DFT results

We ran r2SCAN+rVV10 on one S atom on free-standing pristine monolayer 1H-WSe2 (at the transition state for passing through) (remark: bonds of the sheet break open; the guest pulls one of the sheet's atoms from its place) and found that its highest harmonic vibrational frequency of the guest (sheet fixed) is 509 cm⁻¹ and its 2nd largest harmonic wavenumber from the guest-only partial Hessian (sheet frozen) is 479 cm⁻¹. We ran r2SCAN+rVV10 on a single F atom on a freestanding 1H-WSe2 monolayer with one Se vacancy in the top surface (at the transition state for passing through) (remark: bonds of the sheet break open) and found that its highest harmonic vibrational frequency of the guest (sheet fixed) is 521 cm⁻¹ and its 2nd largest harmonic wavenumber from the guest-only partial Hessian (sheet frozen) is 302 cm⁻¹. When one C atom on free-standing graphene with a divacancy whose 4 rim atoms are replaced by N and O in turn (where it lands) is calculated with r2SCAN+rVV10, the highest harmonic vibrational frequency of the guest (sheet fixed) is 1010 cm⁻¹, the 2nd largest harmonic wavenumber from the guest-only partial Hessian (sheet frozen) is 347 cm⁻¹ and the 3rd largest harmonic wavenumber from the guest-only partial Hessian (sheet fixed) is 215 cm⁻¹. We ran r2SCAN+rVV10 on unsupported defect-free monolayer hexagonal BN carrying a single silicon atom (where it lands) and found that its highest harmonic vibrational frequency of the guest (sheet fixed) is 194 cm⁻¹. We ran r2SCAN+rVV10 on one Cl atom on free-standing graphene with a 21.8° tilt boundary of pentagons and heptagons (at the transition state for passing through) (remark: bonds of the sheet break open) and found that its highest harmonic vibrational frequency of the guest (sheet fixed) is 754 cm⁻¹, its 2nd largest harmonic wavenumber from the guest-only partial Hessian (sheet frozen) is 524 cm⁻¹ and its guest-only harmonic frequency, 3rd highest mode (sheet fixed, imaginary shown negative) is -247 cm⁻¹. We ran r2SCAN+rVV10 on one Se atom on free-standing graphene with a divacancy whose 4 rim atoms each carry one H (at the transition state for passing through) and found that its highest harmonic vibrational frequency of the guest (sheet fixed) is 297 cm⁻¹ and its 2nd largest harmonic wavenumber from the guest-only partial Hessian (sheet frozen) is 256 cm⁻¹.